rhombohedral SiGe (No. 146), at 5 GPa
functional: r2SCAN
D(E) averaged from about 0.2 eV below to about 0.2 eV above EF: 0.091 states/eV per atom

HfNb3CN3 (Amm2)
functional: HSE06
D(E) averaged from about 0.2 eV below to about 0.2 eV above EF: 0.230 states/eV per atom

orthorhombic TiV2Ru (No. 71)
functional: HSE12s
D(E) averaged from about 0.2 eV below to about 0.2 eV above EF: 0.445 states/eV per atom
mean Fermi velocity ⟨vF⟩: 5.648 10⁵ m/s

tetragonal Pd5Pt (No. 123)
functional: r2SCAN
D(E) averaged from about 0.2 eV below to about 0.2 eV above EF: 2.049 states/eV per atom
isotropic shear modulus μ (Hill approximation): 43.41 GPa
polycrystalline Young's modulus (Hill): 121.4 GPa
elastic stiffness constant C11: 272.2 GPa
elastic stiffness constant C12: 141.9 GPa
elastic stiffness constant C13: 183.2 GPa

D022 VNi3, -1.5% biaxial strain in the (001) plane
functional: LDA
D(E) averaged from about 0.2 eV below to about 0.2 eV above EF: 0.688 states/eV per atom
mean Fermi velocity ⟨vF⟩: 2.755 10⁵ m/s

L12 TaIr3 (No. 221), at 2 GPa
functional: rSCAN
D(E) averaged from about 0.2 eV below to about 0.2 eV above EF: 0.314 states/eV per atom
mean Fermi velocity ⟨vF⟩: 6.673 10⁵ m/s

trigonal Zr2S3Te (No. 156), on the lattice of Pt2S3Te
functional: MGGAC
D(E) averaged from about 0.2 eV below to about 0.2 eV above EF: 0.152 states/eV per atom

trigonal Sn3Se4Te2 (No. 156)
functional: r2SCAN+rVV10
D(E) averaged from about 0.2 eV below to about 0.2 eV above EF: 0.164 states/eV per atom

tetragonal Cu4MnSe4 (No. 121), at 4 GPa
functional: PBEsol
D(E) averaged from about 0.2 eV below to about 0.2 eV above EF: 0.329 states/eV per atom
electron spin polarization in an energy window around EF: 93.16 %
max. atomic spin moment ms: 3.138 μ_B

hexagonal TaRhCo (No. 194), +3% biaxial strain in the (0001) plane, other dimensions held
functional: PBEsol+SOC
D(E) averaged from about 0.2 eV below to about 0.2 eV above EF: 1.003 states/eV per atom

tetragonal WPt2Ni (No. 139), on the lattice of TaPt2Ni
functional: HSE06
D(E) averaged from about 0.2 eV below to about 0.2 eV above EF: 0.424 states/eV per atom
electron spin polarization in an energy window around EF: 23.41 %
max. atomic spin moment ms: 0.341 μ_B

rhombohedral TaW4 (No. 166)
functional: PBEsol
D(E) averaged from about 0.2 eV below to about 0.2 eV above EF: 0.386 states/eV per atom

tetragonal MgLaNiSi2 (No. 119), on the lattice of MgLaPdSi2
functional: r2SCAN+rVV10
D(E) averaged from about 0.2 eV below to about 0.2 eV above EF: 0.300 states/eV per atom

tetragonal V4WRu (No. 123)
functional: rev-vdW-DF2
D(E) averaged from about 0.2 eV below to about 0.2 eV above EF: 0.601 states/eV per atom

tetragonal HfTaIn4 (No. 123)
functional: HISS+SOC
D(E) averaged from about 0.2 eV below to about 0.2 eV above EF: 0.365 states/eV per atom

tau-manganese aluminum, +1% uniaxial strain along [100], other dimensions held
functional: HSE06
D(E) averaged from about 0.2 eV below to about 0.2 eV above EF: 0.345 states/eV per atom
electron spin polarization in an energy window around EF: -42.61 %
max. atomic spin moment ms: 3.940 μ_B
lab value: unstrained MnAl (τ, P4/mmm): ordered moment 1.94 μB (for Mn)

tetragonal BaRu2GeP (No. 107)
functional: SCAN
D(E) averaged from about 0.2 eV below to about 0.2 eV above EF: 0.414 states/eV per atom

ZrVCu (Imma), on the lattice of ZrVIr
functional: LDA
D(E) averaged from about 0.2 eV below to about 0.2 eV above EF: 1.669 states/eV per atom
max. atomic spin moment ms: 0.001 μ_B

tetragonal LiMnSb (No. 129)
functional: AM05
remark: not the ground state
D(E) averaged from about 0.2 eV below to about 0.2 eV above EF: 0.717 states/eV per atom
electron spin polarization in an energy window around EF: -28.96 %
max. atomic spin moment ms: 3.606 μ_B

cubic YRhPtZn (No. 216)
functional: PBEsol
D(E) averaged from about 0.2 eV below to about 0.2 eV above EF: 0.508 states/eV per atom
mean Fermi velocity ⟨vF⟩: 4.344 10⁵ m/s

tetragonal Mg2ScSn (No. 123), -1.2% biaxial strain in the (001) plane
functional: HSE06
D(E) averaged from about 0.2 eV below to about 0.2 eV above EF: 0.285 states/eV per atom
mean Fermi velocity ⟨vF⟩: 8.235 10⁵ m/s
strain-induced change in total energy: 2.914 meV atom⁻¹
avg. in-plane stress (+ = tension): -1.925 GPa

La2Rh (Fm-3m)
functional: r2SCAN+SOC
D(E) averaged from about 0.2 eV below to about 0.2 eV above EF: 0.896 states/eV per atom

rhombohedral Zr2Nb5 (No. 166)
functional: r2SCAN
D(E) averaged from about 0.2 eV below to about 0.2 eV above EF: 1.550 states/eV per atom

cubic CrAg3Se4 (No. 215)
functional: TASK
D(E) averaged from about 0.2 eV below to about 0.2 eV above EF: 0.497 states/eV per atom
electron spin polarization in an energy window around EF: 58.74 %
max. atomic spin moment ms: 2.752 μ_B